Computed values

CsKLiInCl6 [P3m1] by HSE06 (remark: doubtful: it includes the strain energy of another functional's geometry) => enthalpy of mixing ΔH_mix from the P-3m1 end members Cs2LiInCl6 and K2LiInCl6 1.131 meV atom⁻¹